Formula; Space group; Functional; Remark; Heat of formation [eV atom⁻¹]
SrLaCuS3; Cmcm, No. 63; DFT (PBEsol); -; -1.7
La3Cu; P4/mmm, No. 123; SevenNet-l3i5 (machine-learned potential); doubtful: it relaxed to a cell whose proportions differ from the given one's by over 8%; -0.1
VW2CN2; P-6m2, No. 187; MACE-MPA-0 (machine-learned potential); -; -0.4
La3YAu4Ge4; C2/m; r2SCAN meta-GGA; -; -1.0
W2MoSe2S2Te2; Cm, No. 8; PET-OMAD-S+D3(BJ) (machine-learned potential); -; -0.6
Ca2LaNi; P4mm, No. 99; OFR2; doubtful: it includes the strain energy of another functional's geometry; -0.1
FeCo2SiGe; Pmma; optB86b-vdW; doubtful: it includes the strain energy of another functional's geometry; -0.3
BaPdO3; P63mc; DFT-LDA; doubtful: it includes the strain energy of another functional's geometry; -1.8